GaSb-I, biaxially strained by +2% in the (001) plane, cell otherwise fixed by r²SCAN (remark: doubtful: the gap is so narrow that the bands may be crossed or inverted) → calculated minimum vertical band gap 0.041 eV; vs experiment: unstrained GaSb (F-43m): band gap = 0.68 eV (300 K)
Zn5CdS4Se2 (P3m1, #156) by r²SCAN → formation energy -0.90 eV per atom